- hexagonal TaPdGe (P$\bar{6}$2m, #189): DFT (PBE) electronic DOS in a window of about ±0.2 eV centered on the Fermi energy 0.821 states/eV per atom
- orthorhombic NbMo (Cmmm, #65), +2.25% shear deformation between [010] and [100]: DFT (PBE) electronic DOS in a window of about ±0.2 eV centered on the Fermi energy 0.641 states/eV per atom, average Fermi velocity 7.458 10⁵ m/s, E$_{strain}$ 1.391 meV atom⁻¹, τ$_{shear}$ 1.150 GPa